DFT results

With DFT-PBE, we obtain for orthorhombic As4 Fe3 Na4 Zn1 (Pmm2, #25) a length of lattice vector a of 3.940 Å, a b of 7.932 Å, a cell length c of 7.297 Å, a density of 4.548 g/cm³, a mean nearest-neighbor separation of 2.629 Å and a shortest Fe–X distance (X in the first shell) of 2.415 Å.
With DFT-PBEsol, we obtain for L21 AuCuZn2 (remark: without LO-TO splitting) a highest phonon wavenumber at q = 0 (without LO–TO splitting) of 172 1/cm.
With PW91, we obtain for α-Sn (Fd-3m) (remark: doubtful) an electronic density of states near the Fermi level (within about 0.2 eV) of 0.070 states/eV per atom.
Calculations on hexagonal C3 Hf1 V4 (P6_3/mmc, #194) (-2% uniaxial strain along [0001]) with PET-MAD-S 1.6 (machine-learned potential) yield a strain energy per atom of 4.681 meV per atom and a longitudinal stress in uniaxial tension (+) or compression (−) of -6.703 GPa.
Calculations on orthorhombic Ge1 O2 Sn1 Sr6 (Pmma, #51) (Pmma order with 33% unlike pairs) with DFT-PBEsol yield a density of 4.818 g/cm³, a mean nearest-neighbor separation of 2.690 Å, a length of lattice vector a of 7.137 Å, a b of 10.11 Å and a cell length c of 7.158 Å.
Calculations on cubic Sn3 Sr1 (Pm-3m, #221) (on the lattice of SrPb3) with MS2 (remark: doubtful) yield an electronic density of states near the Fermi level (within about 0.2 eV) of 0.444 states/eV per atom and a Fermi-surface average of vF of 4.514 10⁵ m/s.
Calculations on trigonal Ba1 Li2 S2 (P-3m1, #164) with PET-OMAD-S+D3(BJ) (machine-learned potential) yield an elastic stiffness constant C44 of 34.96 GPa, a Poisson's ratio (Voigt–Reuss–Hill average) of 0.242, a polycrystalline P-wave velocity of 4.841 km s⁻¹, a transverse elastic wave velocity in the polycrystal of 2.826 km s⁻¹ and a θD from elastic constants of 338.1 K.
Calculations on LiPSe2 (Cc) with PET-OMAD-S (machine-learned potential) yield a Voigt–Reuss–Hill shear modulus of 16.47 GPa, an aggregate Young's modulus Y (VRH) of 39.90 GPa, a Poisson's ratio (Voigt–Reuss–Hill average) of 0.212, a polycrystalline P-wave velocity of 3.327 km s⁻¹, a transverse elastic wave velocity in the polycrystal of 2.012 km s⁻¹ and a θD from elastic constants of 244.0 K.
Calculations on HfTa2Nb4N7 (C2/m) with SevenNet-0 (machine-learned potential) yield a formation enthalpy of -1.14 eV per atom.
Calculations on hexagonal C1 Li1 (P6_3/mmc, #194) with PBEsol+D3(BJ) yield a Fermi-surface average of vF of 4.557 10⁵ m/s.
With DFT-PBE, we obtain for monoclinic As1 Ge2 P3 Zn2 (C2, #5) (at 4.5 GPa) a theoretical E_gap of 1.07 eV.
With DFT-r2SCAN, we obtain for monoclinic Mo1 N3 Nb2 (C2/m, #12) a density of 8.401 g/cm³, a mean nearest-neighbor separation of 2.152 Å, a length of lattice vector a of 14.04 Å, a b of 3.017 Å, a cell length c of 6.284 Å and an angle β between the conventional lattice vectors a and c of 105.9 degrees.